Sc4TiN5 (I4/mmm), (110) surface, 6.6 Å film / HSE / computed band gap 0.00 eV